With rev-vdW-DF2//r2SCAN+rVV10, we obtain for the etch step (*F)(*O)TiF3 → the surface without it + TiF4(g) (TiF4 leaving; once the site has reacted with 4 HF) on unmodified anatase TiO2(101) (surface unit cell of 1.16 nm²) (remark: not checked against measurements; the products lie above the transition state; the saddle covers only part of the step) an activation barrier (from an intermediate) of 0.31 eV and an overall barrier (largest rise from any state to a later one, desorption included) of 1.36 eV.
With HSE06 on r2SCAN geometries, we obtain for an O atom (bonded to 1 In and 3 Zn; 3.08 Å from the defect) at interstitial H (charge -1; as H on metal; nearest metals Ga at 1.6 Å, Zn at 3.0 Å, In at 3.0 Å, Zn at 3.1 Å and Ga at 3.2 Å) in InGaZnO4 (amorphous, quench rate = 270 K/ps) (remark: such values missed their lab check; a learned potential made the glass; usually not the lowest form at this charge; includes a lasting rearrangement of the glass) a quadrupole coupling C_Q of ¹⁷O of 2.04 MHz.
Calculations on 1.56 at.% As-substituted Ge (Fd-3m, impurity density 6.8×10²⁰ cm⁻³) (periodic charge-neutral doping, pristine r2SCAN lattice constants, SOC not included, using the L-valley conduction band edge) with HSE06 on r2SCAN geometries (remark: not checked against measurements) yield an energy of the conduction valley at Γ relative to the band edge (undoped host) of -0.042 eV, a change on doping in the energy of the conduction valley at Γ relative to the band edge of -0.016 eV, an energy of the conduction valley at 0.81 of the way from Γ to X relative to the band edge (undoped host) of 0.322 eV and a change on doping in the energy of the conduction valley at 0.81 of the way from Γ to X relative to the band edge of 0.018 eV.
Calculations on the (111) CTB in Ir [Fm-3m, no. 225] (ε_xx = ε_yy = −2%, with x and y in the plane) with PBEsol on r2SCAN geometries (remark: not checked against measurements) yield a fault energy of 189 mJ/m².
With CCSD(T)//ωB97X-D3(BJ), we obtain for MgH⁻ formation by dissociative electron capture in gaseous MgH(vinyl) with loss of a C2H3 radical (remark: not checked against measurements) a thermochemical threshold energy at 0 K of 2.23 eV.
Calculations on an O atom (bonded to 3 In and 1 Zn; 3.85 Å from the defect) at an O vacancy holding one H (charge +1; as H on metal; the missing O was bonded to 3 In and 1 Zn; nearest metals Zn at 2.1 Å, In at 2.1 Å, In at 2.6 Å, In at 3.1 Å and In at 3.2 Å) in a-InZnO (In:Zn = 1:2) with DFT (r2SCAN) (remark: such values missed their lab check; a learned potential made the glass) yield a quadrupole coupling C_Q of ¹⁷O of 4.80 MHz and a field-gradient asymmetry η of 0.20.
Calculations on Cl on O's site in MgO [Fm-3m] (in its lowest form at each charge) with DD-r2SCAN (remark: not checked against measurements) yield a relaxation volume (charge +1, Fermi level at the valence band top) of 13.6 Å³, a relaxation volume (charge +1, Fermi level at the conduction band bottom) of 24.0 Å³, a slope of the formation energy with tensile biaxial strain in the (001) plane (charge +1, Fermi level at the valence band top) of -216 meV/% and a slope of the formation energy with tensile strain under uniaxial stress along [110] (charge +1, Fermi level at the valence band top) of -101 meV/%.
Calculations on the gas-phase dissociation RuCp(CO)2⁺ → RuCp(CO)⁺ + CO with ωB97M-V//ωB97X-D3(BJ) (remark: not checked against measurements; far from the other functionals) yield a dissociation energy at 0 K of 1.74 eV.
With DFT (r2SCAN), we obtain for GaN with 16.7% cation-site Sc doping in the layered-hexagonal (h-BN-type) phase, layers held planar (ε_xx = ε_yy = +3% referred to the wurtzite phase's (0001) plane, one SQS realization, Ga40Sc8N48) (remark: not checked against measurements) an energy relative to the wurtzite film of 306.4 meV per formula unit.
Calculations on an F atom (bonded to C; one of 6 alike) of intact adsorbed hexafluoroacetylacetone (enol) on Ru(0001), with a quarter layer of O in hcp hollows (2×2) (coverage 0.99 per nm²) with PBEsol ΔSCF on r2SCAN+rVV10 geometries (remark: not checked against measurements) yield a core-level F 1s binding-energy shift (relative to F bonded to C in gaseous Hhfac, 1.34 Å from its heavy neighbour, after adding the adsorbate-free surface's work function) of -1.85 eV.
With ωB97M-V//ωB97X-D3(BJ), we obtain for the gas-phase ion-pair formation e⁻ + CoMe(CO)4 → Co(CO)4⁺ + CH3⁻ + e⁻ (remark: not checked against measurements; far from the other functionals; the double hybrid and the other functionals disagree; a ground state's spin is unsure) a thermochemical threshold energy at 0 K of 8.56 eV.
Calculations on O on C's site next to interstitial O in 4H-SiC [P63mc] (4H polytype, charge +1, spin 1/2, on the hexagonal site of C, about Cs symmetry, nucleus: O with 3 Si at 1.75 to 1.80 Å, part of the defect, 2.75 Å from the atom with the most spin) with r2SCAN on HSE06 geometries (remark: this charge is never the stable one) yield a quadrupole coupling eQVzz/h of ¹⁷O of 6.91 MHz and a net spin on the atom (in its Voronoi cell) of 0.086 electrons.
With DFT-LDA, we obtain for ZrO2 in the tetragonal P42/nmc structure with Mg replacing 3.12% of the cations, charge-balanced by vacancies on 1.56% of the O sites (ε_xx = ε_yy = +3% referred to the polar phase's (111) plane, this phase's own lowest-energy orientation, one SQS realization, Zr31MgO63) (remark: not checked against measurements; the tetragonal cell is distorted, and is tetragonal only on average) a theoretical band gap (counting any defect levels) of 3.75 eV.
With scalar-relativistic MP2, we obtain for the platinum–bismuth neutral-atom pair in isolation (lowest-energy electronic solution found, classical scattering integral over the repulsive part of the pair potential, energy as E_CM) (remark: not checked against measurements) a momentum-transfer cross section (at 100 eV) of 6.13 Å² and a momentum-transfer cross section (at 300 eV) of 4.14 Å².
Calculations on GaN with 50% cation-site Gd doping in the layered-hexagonal (h-BN-type) phase, layers held planar (stress-free, Ga24Gd24N48 SQS supercell, one configuration) with r2SCAN+rVV10 yield a mean Bader charge of Ga of 1.57 e, a mean Bader charge of Gd of 1.89 e and a mean Bader charge of N of -1.73 e.
Calculations on the reaction Al(N(CH3)2)(MeCp)* → Al(MeCp)* + N(CH3)2* on Al/Sc-terminated Al3Sc(111) with r2SCAN+rVV10//rev-vdW-DF2 (remark: the same calculation in rev-vdW-DF2 missed its lab check) yield an activation barrier from the adsorbed reactant of 0.75 eV.